Simulation summary

| Compound | Space group | System | Theory | Remark | Activation energy for Co-vacancy-mediated diffusion at equilibrium under Co-rich conditions, referenced to the most stable site [eV] | Q (V_Co mechanism, equilibrium, Si-rich, from the most stable site) [eV] |
|---|---|---|---|---|---|---|
| CoSi2 (cobalt silicide) | Fm-3m | solute Mo atoms, chemical-potential range limited by precipitation of the pure elements or by vacancies forming spontaneously, without other compounds as competing phases | RPBE on r2SCAN geometries | the same calculation in r2SCAN missed its lab check; this route is in doubt | 6.02 | 3.31 |